First-principles data

* Sc2UO6 (scandium uranium oxide) [P42/mnm, no. 136]: perturbation theory (r²SCAN) ε∞ used in AMSET 4.9